HSE06 gives La on Zr's site next to Sr on Hf's site in HfZrO4 [Pc] (polar orthorhombic phase, Hf and Zr in alternate (001) planes, charge 0, spin 1/2, about C1 symmetry, nucleus: Sr with 8 O at 2.31 to 3.11 Å, part of the defect, 5.73 Å from the atom with the most spin) (remark: the defect's images may have set the spin's place; the isotropic part lacks core polarization) a smallest-magnitude principal value of the ⁸⁷Sr hyperfine tensor of -0.04 MHz, a ⁸⁷Sr principal hyperfine coupling constant of intermediate magnitude of 0.05 MHz and a ⁸⁷Sr A-tensor principal value A<sub>3</sub> (ordered by increasing magnitude) of 0.06 MHz. optB88-vdW//rev-vdW-DF2 gives the bond scission of adsorbed CCH<sub>2</sub>CHCC that gives CCHCHCC* and H* on iridium (100) (remark: the same calculation in rev-vdW-DF2 missed its lab check) a barrier height from the adsorbed reactant to the transition state of 0.91 eV. DD-r²SCAN predicts that N on O's site next to Ti on Hf's site in HfSiO4 [I41/amd] (in its lowest form at each charge) (remark: not checked against measurements) has an Ω<sub>rel</sub> for q = +1 with E<sub>F</sub> at the valence-band maximum of -3.6 Å³, a relaxation volume in charge state +1 with the Fermi level at the conduction band minimum of 0.3 Å³, a dE_f/dε_∥ ((001) biaxial strain, tension positive, charge state +1, E<sub>F</sub> = E<sub>VBM</sub>) of 135 meV/%, a rate of change of the formation energy with uniaxial-stress tensile strain along [100], q = +1, Fermi energy at the valence band edge, lowest value over orientations of 43 meV/% and a formation energy change per unit tensile strain under [100] uniaxial stress, highest value over orientations, q = +1, E<sub>F</sub> at the valence band maximum of 85 meV/%. DD-RSH-CAM predicts that a vanadium dopant on a gallium site in luzonite Ga<sub>3</sub>AlAs<sub>4</sub> (ordered phase of the alloy) (remark: this method missed its lab check on levels) has a 0–0 transition energy for hole capture starting from charge state -1 of 1.21 eV, a relaxation energy for hole capture in charge state -1 of 0.21 eV, a mean phonon energy E<sub>ph</sub> for capture of a hole by the -1 charge state of 25 meV, a lower-bound estimate of the Huang–Rhys parameter S for hole trapping in charge state -1 of 8.3, a classical barrier height E<sub>b</sub> for nonradiative h⁺ capture at q = -1 of 1.22 eV and a PL band maximum ħω_max for radiative capture of a VBM hole in charge state -1 of 1.00 eV. LAK on r²SCAN geometries gives an O atom (bonded to 1 In, 1 Ga and 2 Zn at 1.88 to 2.41 Å) in amorphous InGaZnO_x (In/Ga/Zn molar ratio 2/1/3) (defect-free, melt-quenched sample 6) (remark: such values missed their lab check; a learned potential made the glass) a ¹⁷O quadrupole coupling C_Q (eQV_zz/h) of -2.51 MHz. rev-vdW-DF2 predicts that an ordered monolayer of the thiol C11H24OS (R-SH → RS* + ½ H2, R = 11-hydroxyundecyl) on bare Ta(110) (5.21 molecules per nm², 2 per cell) (remark: this kind of calculation missed its lab check) has a monolayer thickness (top atom of the uncoated surface to top atom of the molecules, excluding H) of 15.1 Å. r²SCAN on r²SCAN+rVV10 geometries predicts that a C atom (in C8H22N2Si; bonded to 3 H and C; C-C 1.52 Å; one of 5 alike) of reacted SiH2(NHtBu)2 (turned into C8H23N2Si (with H from the slab, on Ru)) on Ru(0001), with a full layer of H in fcc hollows (coverage 0.63 per nm²) (remark: other products may be lower; the hole is probably overscreened in this small cell) has a Bader charge on C in the core-hole state, including the charge of the hole of -1.12 e and an adsorbate Bader electron gain in the core-hole state (overstates charge transfer) of 0.34. r²SCAN predicts that Mg migration by the vacancy mechanism in ZrB2 [P6/mmm] (on Zr's site, paired with a vacancy of Zr) (remark: not checked against measurements; may not be converged with the cell's size) has an E<sub>b</sub>(solute–vacancy), with E<sub>b</sub> > 0 for attraction of -0.33 eV.